Computed values

When an O atom (bonded to 1 In and 3 Zn at 1.95 to 2.08 Å) in amorphous InGaZnO4 (defect-free, quenched sample 5) is calculated with r²SCAN with semicore states (remark: such values missed their lab check; a learned potential made the glass; the sign means little, as η is near 1), the C_Q(¹⁷O) is 2.23 MHz.